Simulation summary

r²SCAN+rVV10 predicts that monoclinic C12H4Cl8CrN2 [C2/c, monoclinic] has a volume of 15.8 Å³/atom. r2SCAN meta-GGA gives Zr3IrPt2Zn3 [P-62m] a volume of 17.2 Å³/atom. r2SCAN meta-GGA predicts that orthorhombic SrPtZn2 intermetallic [Pnma, orthorhombic] has a N(EF) of 0.35 per eV per atom. r²SCAN+rVV10 shifted to the HSE06 gap gives CdMnIn4Se8 [P-4] an ordinary refractive index at 589 nm of 2.93 and a c-axis refractive index at 589 nm of 2.89. r2SCAN meta-GGA gives tetragonal BiOSe [I4/mmm, tetragonal] an n-type DOS effective mass of 0.52 mₑ, a NC (300 K) of 9.4e+18 cm^-3, an energy offset of the second conduction band from the first of 0.65 eV, an effective mass (holes) of 0.70 mₑ, a valence-band density-of-states effective mass of 3.4 mₑ and a 300 K effective density of valence-band states NV of 1.6e+20 cm^-3. r2SCAN meta-GGA gives CmSF [P4/nmm] an energy offset ΔE to the next same-spin valence band of 0.00 eV. r2SCAN meta-GGA gives ScFe3Si2 [P6/mmm] (remark: metallic, and in good metals electrons carry most of the heat) a Pugh's ductility index (B/G) of 1.44, a speed of longitudinal sound waves of 7.25 km/s, a transverse speed of sound of 4.36 km/s, a mean sound speed of 4.82 km/s, a TD of 604 K and a κ_min of 1.6 W/m-K. r²SCAN+rVV10 gives monoclinic Zr2AsSe6 [C2/m, monoclinic] a real permittivity ε′ at 633 nm of 4.7 and an ε″(633 nm) of 8.8.